crystal	space group	method	total magnetic moment per atom [μB per atom]
SrRhGe₃	I4mm, #107	r2SCAN	0.00
LiBa₂LuSi₂	Pccm, #49	r²SCAN+rVV10	0.00
Pb₂BiF₇	Imm2, #44	PBEsol	0.00
WO₂Cl₂	Cc, #9	r²SCAN+rVV10	0.00
Lu₄In₂Se₇	Amm2, #38	r²SCAN+rVV10	0.00
TlHf₂Te₄	R3m, #160	r²SCAN+rVV10	0.00
TlBiCl₆	R3, #146	optB86b-vdW	0.00
La2AgAu	Fm-3m	PBE	0.00
Y₃ThP₄	C2/m, #12	r2SCAN	0.00
WS₃Cl	P1̄, #2	r²SCAN+D4	0.00
SrAl₂S₄	Cccm, #66	r²SCAN+rVV10	0.00
PaIr₃B₂	P6/mmm, #191	r2SCAN	0.00
SbOF3	Cmc21	HSE06+D3	0.00
In₂O₂(CO₃)	Cm, #8	r2SCAN	0.00
CdBrCl	Pna2₁, #33	r²SCAN+rVV10	0.00
RbBa₂TaO₅	I4/mcm, #140	r2SCAN	0.00